First-principles data

formula	space group	case	functional	result
(101)-oriented Ir1 Pt1 Zr4 surface	P4/mcc	6.3 Å thick film	hybrid DFT (HSE06)	computed band-gap energy 0.0 eV
(110)-oriented Ag1 Al1 La1 Y1 surface	P4mm	7.6 Å thick film	DFT-PBEsol	specific surface energy 1.1 J m⁻²